{"formula": "interstitial O near the a-SiO2/a-InGaZnO4 interface (model 2)", "case": "4.0 Å into the amorphous InGaZnO4 from interface 2, bonded to 2 In + 1 Zn at charge +1, bonded to 2 In + 1 Zn at charge -2", "xc": "HSE06 hybrid DFT", "remark": "one site in one model; a metastable level; the defect moves or rebonds away from this site; not converged with the cell's size; its depth differs with its charge; this method missed its lab check; includes rebonding", "E − E_V of amorphous InGaZnO4 for the vertical -1 → -2 transition [eV]": 3.47, "relaxation energy after the vertical transition from charge -1 to -2 [eV]": 2.00, "mass-weighted atomic displacement on charge capture or emission, ΔQ (-1/-2) [amu^½ Å]": 14.4}